First-principles data

With the study of adsorption in HSE06 (starting from r2SCAN's structures), we obtain for the (130) surface of W3NiB3 (Cmcm) an O adsorption energy (HSE06) of -1.632 eV. Calculations on BaV3O6 (Immm) with DFT (r2SCAN) yield a shear elastic modulus of 95 GPa and a Young modulus of 240 GPa. With DFT (r2SCAN), we obtain for the hexagonal Zn2Ti3O8(11-22) surface (#186) a surface formation energy of 1.16 J m⁻². With hybrid DFT (HSE06), we obtain for trigonal Hf2(CN2)N2 (#164) a computed Eg (direct) of 3.87 eV and a computed SOC-corrected band gap of 3.53 eV. With DFT (r2SCAN), we obtain for trigonal BiAlTeO6 (#149) a formation enthalpy of -1.83 eV atom⁻¹. With DFT (r2SCAN), we obtain for trigonal CaZn2P2 (#164) a magnetic moment of 0.00 μ_B/atom. With r2SCAN+rVV10, we obtain for trigonal Pb3TeSe2 (#164) an average volume per atom of 30.7 Å³/atom. With r2SCAN+rVV10, we obtain for rhombohedral La2Te (#166) a K0 of 33 GPa. Calculations on monoclinic Zn2Si2AsP3 (#5) with DD-RSH-CAM with spin-orbit coupling yield a computed Eg^dir − Eg (DD-RSH-CAM) of 0.00 eV. Calculations on tetragonal Mg2SeS (#115) with r2SCAN+rVV10 yield a formation enthalpy of -1.54 eV atom⁻¹. With DFT (r2SCAN), we obtain for orthorhombic Sc5Te2 (#63) a computed electronic band gap of 0.00 eV. Calculations on Sr3TiO5 (I4/mcm) with hybrid DFT (HSE06) yield a computed Eg (direct) of 4.60 eV.